{"formula": "ZnO", "case": "nearest-neighbor Mg_{Zn}–V_{Zn} pair, charge 0, spin 1, about C1 symmetry, nucleus: Zn with 4 O at 1.94 to 2.00 Å, 3.97 Å from the atom with the most spin", "xc": "DD-PBE0 on HSE06 geometries", "remark": "the isotropic part lacks core polarization", "a_iso(⁶⁷Zn) [MHz]": -9.87, "Zn-67 anisotropic HFCC A_dip (A∥ = A_iso + 2A_dip) [MHz]": -0.99}